tetragonal Sn2ZnY in P4/nmm, No. 129 (+1% biaxial strain in the (001) plane, other dimensions held) was studied in MACE-MPA-0 (machine-learned potential), where its lowest optical-branch frequency at the BZ center (negative for an imaginary mode) equals 45.11 cm^-1.

Ca2CuGa in Fm-3m was studied in WC (remark: without LO-TO splitting), where its highest optical phonon frequency at Γ equals 210 cm^-1.

Within PET-OMAD-S (machine-learned potential), trigonal TiSi3C4 in P3m1, No. 156 (+0.8% uniaxial strain along [0001]) is found to have a strain energy of 0.938 meV atom⁻¹ and a longitudinal stress in uniaxial tension (+) or compression (−) of 3.280 GPa.

tetragonal Au2VNb in P4/mmm, No. 123 (-0.75% biaxial strain in the (110) plane) was studied in r2SCAN, where its cell volume per atom equals 16.2 Å3/atom.

Within r2SCAN+D3(BJ), InSbSTe2 in C2/m is found to have a cell volume per atom of 29.4 Å3/atom.

Pb3GeO4 in I4mm was studied in MACE-MPA-0 (machine-learned potential), where its lowest optical-branch frequency at the BZ center (negative for an imaginary mode) equals 48.59 cm^-1.

Within HSE06, orthorhombic Tl2Ba2O5 in Ima2, No. 46 (+1.2% biaxial strain in the (001) plane) is found to have a calculated electronic band gap of 0.00 eV.

Within PET-OMat-S (machine-learned potential), trigonal CaPb2S3 in P-3m1, No. 164 is found to have a cell volume per atom of 26.0 Å3/atom.